{"formula": "Mn3Co2Ni7", "sg": "P2/m", "case": "neutral Ni vacancy (site 5 of 5), 24-atom cell", "xc": "r2SCAN meta-GGA", "mean outward NN displacement Δr around the defect [Å]": -0.007, "largest displacement of a host atom [Å]": 0.101}
{"formula": "Sb2SSeI2", "sg": "Pmn21", "case": "neutral I vacancy (site 1 of 2), 24-atom cell", "xc": "PBE+D3(BJ)", "mean outward NN displacement Δr around the defect [Å]": -0.177, "largest displacement of a host atom [Å]": 0.241}
{"formula": "Ga2AlAs3", "sg": "P3m1, trigonal", "case": "neutral aluminum antisite on the gallium site (Al_Ga) (site 2 of 4), 36-atom cell", "xc": "GGA-PBE", "mean outward NN displacement Δr around the defect [Å]": -0.012, "largest displacement of a host atom [Å]": 0.015}
{"formula": "lithium orthogermanate", "sg": "Cmcm, orthorhombic", "case": "neutral germanium vacancy (V_Ge), 36-atom cell", "xc": "GGA-PBEsol", "mean outward NN displacement Δr around the defect [Å]": 0.065, "largest displacement of a host atom [Å]": 0.166}
{"formula": "HfZrCN", "sg": "R3m, rhombohedral", "case": "neutral zirconium vacancy (V_Zr), 28-atom cell", "xc": "GGA-PBE", "mean outward NN displacement Δr around the defect [Å]": 0.110, "largest displacement of a host atom [Å]": 0.129}
{"formula": "W3MoS8", "sg": "Pmm2, orthorhombic", "case": "neutral sulfur vacancy (V_S) (site 4 of 4), 24-atom cell", "xc": "r2SCAN+rVV10", "mean outward NN displacement Δr around the defect [Å]": -0.031, "largest displacement of a host atom [Å]": 0.039}
{"formula": "auricupride (Cu3Au)", "case": "neutral gold antisite on the copper site (Au_Cu), 32-atom cell", "xc": "r2SCAN meta-GGA", "mean outward NN displacement Δr around the defect [Å]": 0.057, "largest displacement of a host atom [Å]": 0.082}
{"formula": "SnGe3", "sg": "P3m1, trigonal", "case": "neutral germanium vacancy (V_Ge) (site 2 of 9), 36-atom cell", "xc": "GGA-PBEsol", "mean outward NN displacement Δr around the defect [Å]": -0.391, "largest displacement of a host atom [Å]": 0.482}
{"formula": "Ti2Pt2AlAs", "sg": "Pmn21", "case": "neutral Al-on-Ti antisite (next to 2 Al, 3 As, 6 Pt and 4 Ti), 24-atom cell", "xc": "GGA-PBEsol", "mean outward NN displacement Δr around the defect [Å]": 0.006, "largest displacement of a host atom [Å]": 0.177}
{"formula": "InAl3O6", "sg": "R3", "case": "neutral In vacancy, 40-atom cell", "xc": "GGA-PBEsol", "mean outward NN displacement Δr around the defect [Å]": 0.083, "largest displacement of a host atom [Å]": 0.244}
{"formula": "NiTi2", "sg": "Fm-3m, cubic", "case": "neutral titanium antisite on the nickel site (Ti_Ni), 24-atom cell", "xc": "GGA-PBE", "mean outward NN displacement Δr around the defect [Å]": 0.059, "largest displacement of a host atom [Å]": 0.059}
{"formula": "ZrN", "sg": "Cmcm", "case": "neutral Zr vacancy, under +2.25% of biaxial strain in the (10-10) plane, 32-atom cell", "xc": "GGA-PBE", "mean outward NN displacement Δr around the defect [Å]": 0.120, "largest displacement of a host atom [Å]": 0.128}
{"formula": "AlPO4", "sg": "I-4", "case": "neutral P vacancy, under -1.5% of biaxial strain in the (001) plane, 48-atom cell", "xc": "GGA-PBEsol", "mean outward NN displacement Δr around the defect [Å]": -0.216, "largest displacement of a host atom [Å]": 0.740}
{"formula": "GeSi9C4", "sg": "Cm, monoclinic", "case": "neutral silicon vacancy (V_Si) (site 5 of 9), 42-atom cell", "xc": "r2SCAN meta-GGA", "remark": "doubtful: the result may have an error that comes from the set-up or the analysis", "mean outward NN displacement Δr around the defect [Å]": 0.321}
{"formula": "ScZnAlO4", "sg": "Imma, orthorhombic", "case": "neutral zinc antisite on the scandium site (Zn_Sc), 28-atom cell", "xc": "DFT-LDA", "mean outward NN displacement Δr around the defect [Å]": -0.023, "largest displacement of a host atom [Å]": 0.030}
{"formula": "K4I3Cl", "sg": "Pm-3m, cubic", "case": "neutral potassium vacancy (V_K) (next to 2 Cl and 4 I), 32-atom cell", "xc": "GGA-PBE", "mean outward NN displacement Δr around the defect [Å]": 0.117, "largest displacement of a host atom [Å]": 0.396}
{"formula": "indium monotelluride", "sg": "P63/mmc, hexagonal", "case": "neutral tellurium vacancy (V_Te), 32-atom cell", "xc": "PBE+D3(BJ)", "mean outward NN displacement Δr around the defect [Å]": -0.348, "largest displacement of a host atom [Å]": 0.359}
{"formula": "PdNiSi2", "sg": "Pmn21, orthorhombic", "case": "neutral nickel vacancy (V_Ni), 32-atom cell", "xc": "GGA-PBE", "mean outward NN displacement Δr around the defect [Å]": -0.031, "largest displacement of a host atom [Å]": 0.126}
{"formula": "β-Ga2O3", "sg": "C2/m", "case": "neutral O vacancy (site 2 of 3), 30-atom cell", "xc": "GGA-PBEsol", "mean outward NN displacement Δr around the defect [Å]": -0.038, "largest displacement of a host atom [Å]": 0.361}
{"formula": "YAl3O6", "sg": "R3", "case": "neutral O vacancy (4-fold site), 40-atom cell", "xc": "DFT-LDA", "mean outward NN displacement Δr around the defect [Å]": -0.051, "largest displacement of a host atom [Å]": 0.146}
{"formula": "rutile tin dioxide", "sg": "P42/mnm, tetragonal", "case": "neutral oxygen vacancy (V_O), 24-atom cell", "xc": "GGA-PBEsol", "mean outward NN displacement Δr around the defect [Å]": -0.061, "largest displacement of a host atom [Å]": 0.076}
{"formula": "HfZrSe4", "sg": "P-3m1, trigonal", "case": "neutral zirconium vacancy (V_Zr), 36-atom cell", "xc": "PBE+D3(BJ)", "mean outward NN displacement Δr around the defect [Å]": -0.127, "largest displacement of a host atom [Å]": 0.143}
{"formula": "hexagonal tantalum diboride", "case": "neutral tantalum vacancy (V_Ta), 24-atom cell", "xc": "r2SCAN meta-GGA", "mean outward NN displacement Δr around the defect [Å]": -0.046, "largest displacement of a host atom [Å]": 0.047}
{"formula": "InAlO3", "sg": "R32, rhombohedral", "case": "neutral aluminum vacancy (V_Al), 40-atom cell", "xc": "GGA-PBEsol", "mean outward NN displacement Δr around the defect [Å]": 0.225, "largest displacement of a host atom [Å]": 0.269}
{"formula": "Sc3AlN4", "sg": "R-3m", "case": "neutral Sc vacancy (site 1 of 2), 32-atom cell", "xc": "GGA-PBEsol", "mean outward NN displacement Δr around the defect [Å]": 0.100, "largest displacement of a host atom [Å]": 0.110}
{"formula": "Al3PAs2", "sg": "P3m1, trigonal", "case": "neutral arsenic antisite on the phosphorus site (As_P), 24-atom cell", "xc": "GGA-PBE", "mean outward NN displacement Δr around the defect [Å]": 0.057, "largest displacement of a host atom [Å]": 0.072}
{"formula": "CoNi2Al3", "sg": "P-3m1, trigonal", "case": "neutral nickel vacancy (V_Ni), 36-atom cell", "xc": "GGA-PBEsol", "mean outward NN displacement Δr around the defect [Å]": -0.073, "largest displacement of a host atom [Å]": 0.104}
{"formula": "SnHfO4", "sg": "Cmmm, orthorhombic", "case": "neutral tin vacancy (V_Sn), 24-atom cell", "xc": "GGA-PBEsol", "mean outward NN displacement Δr around the defect [Å]": 0.193, "largest displacement of a host atom [Å]": 0.540}
{"formula": "In4P3Sb", "sg": "I-42m, tetragonal", "case": "neutral phosphorus antisite on the antimony site (P_Sb), 32-atom cell", "xc": "GGA-PBEsol", "mean outward NN displacement Δr around the defect [Å]": -0.178, "largest displacement of a host atom [Å]": 0.180}
{"formula": "In2Al2As3Sb", "sg": "R3m", "case": "neutral In-on-Sb antisite, 32-atom cell", "xc": "GGA-PBEsol", "mean outward NN displacement Δr around the defect [Å]": -0.027, "largest displacement of a host atom [Å]": 0.161}
{"formula": "HfTaNb4N6", "sg": "Pm", "case": "neutral Ta-on-Nb antisite (site 1 of 4), 24-atom cell", "xc": "r2SCAN meta-GGA", "mean outward NN displacement Δr around the defect [Å]": -0.016, "largest displacement of a host atom [Å]": 0.017}
{"formula": "SnSi3", "sg": "R-3m, rhombohedral", "case": "neutral silicon vacancy (V_Si) (next to 4 Si), 32-atom cell", "xc": "r2SCAN meta-GGA", "mean outward NN displacement Δr around the defect [Å]": -0.021, "largest displacement of a host atom [Å]": 0.305}